Calculations on Ca at the Cu(111)/TiN(111) coincidence interface with N-terminated TiN (ground-state solute site, one solute per 0.66 nm² of interface, lattice-matched at 4:3 surface cells with a 30° twist, TiN strained by -2.4% and -2.4%) with r²SCAN (remark: an idealized interface, with no sites tried inside the TiN; the two sides sheared, so it depends on the coverage) yield a closest Ca-N separation at the solute atom of 2.24 Å, a closest Ca-Cu separation at the solute atom of 2.57 Å, a closest Ca-Ti separation at the solute atom of 3.03 Å, a Q_Bader(Ca solute) of 1.27 e and a Voronoi volume VV of solute Ca of 12.2 Å^3.